Simulation summary

Task: estimate the r²SCAN result for Ga on Al's site next to Zr on Al's site in wurtzite AlN [P63mc] (charge +1) (remark: such values missed their lab check, which had only other elements).
Answer: initial-state Al 2p core-level binding-energy shift relative to the perfect crystal (single atom 3.9 Å from the defect center, lower value of the 2 inequivalent sites at that distance) 0.34 eV, initial-state ΔE_B(Al 2p) w.r.t. perfect crystal (one atom at r = 3.9 Å from defect center, higher-valued of 2 site types at this r) 0.54 eV, mean Al 2p BE shift vs. defect-free bulk in the initial-state approximation (2 atoms 4.5 Å from the defect centre, lower-valued of 2 groups at this distance) 0.28 eV and Al 2p BE(defective) − BE(pristine), initial state only, 2-atom mean for the higher-valued of 2 kinds of site at 4.5 Å from the defect centre 0.53 eV

Q: What does r²SCAN give for a C–O defect pair (C_As–O_As) in B3 AlAs (defect charge of 0) (remark: such values missed their lab check, which had only other elements; one k-point can split like atoms by about 0.3 eV)?
A: The initial-state ΔBE(Al 2p) vs. defect-free crystal (single atom at r = 5.9 Å from defect center) is -0.14 eV.

Q: What does r²SCAN give for a La–Cu defect pair (La_Al–Cu_i) in α-Al2O3 (defect charge of +1) (remark: such values missed their lab check, which had only other elements)?
A: The initial-state ΔBE(Al 2p) vs. defect-free crystal (single atom at r = 0.4 Å from defect center) is 0.42 eV and the initial-state ΔBE(Al 2p) vs. defect-free crystal (single atom at r = 4.8 Å from defect center) is 0.63 eV.